DFT results

RaFe₂(PO₄)₂ (space group P1̄) was studied in HSE06, where its largest unsigned sphere-projected magnetic moment among iron sites equals 3.49 Bohr magnetons.
CaMg₂OsH₈ (space group P3̄m1) was studied in HSE06, where its calculated minimum vertical gap between the valence and conduction bands equals 4.68 eV, its calculated electronic band gap E_g with SOC included equals 4.10 eV and its calculated direct band gap with SOC equals 4.54 eV.